Computed values

Calculations on the (11-20) surface of Ru2Co2NiAl5 in R-3m (6.1 Å film) with HSE06 yield a computed band gap of 0.00 eV. With HISS, we obtain for a (101)-oriented slab of Sc2ZrGa2 (about 12 Å thick, orientation given in the ordered crystal's axes, with tin in place of the outermost gallium) a computed band gap of 0.00 eV. With rev-vdW-DF2, we obtain for monoclinic FeTaTe3 in P21/m a lattice constant a of 7.486 Å, a lattice constant b of 3.552 Å, a lattice constant c of 10.04 Å, a density of 8.199 g/cm³, a mean distance to the nearest neighbour of 2.668 Å and a β of the conventional cell of 109.9 °. Calculations on tetragonal Hf3Ru2Ir in P4/mmm with HSEsol yield a density of states within about 0.2 eV of the Fermi level of 0.359 states/eV per atom.